- Cd3SSe2 (P31m), As atom occupying a Se lattice site (As(Se)) (site 2 of 2), 1 out of 12: optB88-vdW (remark: doubtful) net spin magnetization integrated over the cell 0.000 μB, maximum local spin moment 0.000 μB
- Ti2TaNbN4(100) surface (I4/mmm), 4.3 Å slab: HSEsol density of states within about 0.2 eV of the Fermi energy 0.438 states/eV per atom
- YSc2Pd4In (R-3m), (10-10) surface, 6.7 Å film: GGA-PBEsol surface formation energy 1.43 J/m^2
- AgBGeO4 (I-4): GGA-PBEsol bulk modulus B0 124 GPa
- Ti3B2 (P4/mbm), neutral B vacancy (V(B)), 30-atom supercell: r²SCAN mean outward relaxation of the nearest neighbours around the defect 0.204 angstrom, maximum displacement of a host atom from its unrelaxed position 0.204 angstrom
- FeNiB (Pnma): PET-OMat-S (machine-learned potential) polycrystalline shear modulus in the Voigt-Reuss-Hill approximation 102.7 GPa, Young's modulus (Voigt–Reuss–Hill average) 266.8 GPa, Hill-averaged Poisson ratio 0.299
- Y4RuCu2Zn(11-20) surface (R-3m), 4.9 Å slab: r²SCAN density of states within about 0.2 eV of the Fermi energy 0.846 states/eV per atom
- Ta5Sb4 (I4/m): HSE (remark: doubtful: it includes the strain energy of another functional's geometry) formation energy from the elements -0.28 eV atom⁻¹
- Ba4Ga2O (P2_1/m), Al atom occupying a Ga lattice site (Al(Ga)) (7-fold site), 1 out of 8: GGA-PBEsol substitutional energy 0.49 eV
- ZrGe3(001) surface (Cmcm), 5.7 Å slab: GGA-PBEsol WF 4.37 eV
- NbW3S5Te3 (P3m1): rVV10 density of states within about 0.4 eV of the Fermi energy 0.309 states/eV per atom
- Ti6C5O (C2/m): HISS density of states within about 0.4 eV of the Fermi energy 0.199 states/eV per atom
- Ag3Bi3ZrS8 (R-3m), neutral Ag-on-Bi antisite, 30-atom cell, from the pure elements: GGA-PBEsol formation energy E_f 1.41 eV
- Y3NiAl3 (P-1), Co substituting for Ni, 1 in 4: MACE-MPA-0 (machine-learned potential) substitutional energy 0.35 eV
- RhPd2In4 (I4/mmm), neutral Rh vacancy (V(Rh)), 28-atom supercell: r²SCAN mean outward relaxation of the nearest neighbours around the defect -0.023 angstrom, maximum displacement of a host atom from its unrelaxed position 0.025 angstrom
- Sc2AsSb (P4/mmm): rev-vdW-DF2 calculated band-gap energy 0.00 eV
- CsKSiH6 (F-43m): PET-OMat-S (machine-learned potential) (remark: without LO-TO splitting) highest-frequency Γ mode without LO–TO splitting 1741 cm⁻¹
- Ta2W2O11 (R-3m), 2D sheet, 1 monolayer: r2SCAN+D3(BJ) electron affinity 5.79 eV
- LaAg2Zn (R-3m), neutral antisite Ag on the Zn sublattice (Ag(Zn)), 32-atom supercell, referenced to the pure elements: HSE (remark: doubtful: it includes the strain energy of another functional's geometry) formation energy E_f 0.22 eV
- HfZrCS (P-6m2), neutral S vacancy (V(S)) (next to 6 Zr), 32-atom supercell, referenced to the pure elements: MACE-MPA-0 (machine-learned potential) formation energy E_f 4.01 eV
- SrRu2SiP (I4mm), neutral Sr vacancy (V(Sr)), 25-atom supercell: HSE density of states within about 0.4 eV of the Fermi energy 0.383 states/eV per atom
- TaS2 (R-3m), Sn atom occupying a Ta lattice site (Sn(Ta)), 1 out of 8: TM (remark: doubtful: it includes the strain energy of another functional's geometry) substitutional energy 3.05 eV
- K2VBr6(001) surface (C2/m), 5.9 Å slab: r²SCAN surface formation energy 0.08 J/m^2
- GaAlBAs3(010) surface (Cm), 7.5 Å slab: HSE calculated band-gap energy 1.25 eV
- SrPdAu4 (P-6m2), neutral Au vacancy (V(Au)) (6-fold site), 36-atom supercell: vdW-DF3-opt2 (remark: doubtful) density of states within about 0.4 eV of the Fermi energy 0.257 states/eV per atom
- Sn4Si4C5Ge3 (P1), neutral Si vacancy (V(Si)) (site 1 of 4), 32-atom supercell, referenced to the pure elements: r²SCAN (remark: doubtful: it includes the strain energy of another functional's geometry) formation energy E_f -0.71 eV
- Ir2CoZn (I-4m2), (100) surface, 5.5 Å film: GGA-PBEsol WF 5.26 eV
- Au3Ag7In2 (P3m1), neutral In vacancy (V(In)) (next to 3 Ag, 3 Au and 6 In), 48-atom supercell: SG4 density of states within about 0.4 eV of the Fermi energy 0.301 states/eV per atom
- SrNiCu2 (R3m), neutral Cu vacancy (V(Cu)) (site 1 of 2), 32-atom supercell: BEEF-vdW density of states within about 0.4 eV of the Fermi energy 0.531 states/eV per atom
- HfTi4Te10 (P-3m1), As substituting for Te (site 5 of 5), 1 in 30: r2SCAN+D3(BJ) lattice parameter a 3.819 angstrom, lattice parameter c 32.60 angstrom, mean dopant-site bond length (CN = 3) 2.514 angstrom, relative change in volume per atom -0.937 %
- HfIrSb (P-42m): vdW-DF3-opt2 formation energy from the elements -0.62 eV atom⁻¹
- Ca2Rh3P (R-3m), neutral P vacancy (V(P)), 24-atom supercell: HSE12s density of states within about 0.4 eV of the Fermi energy 0.350 states/eV per atom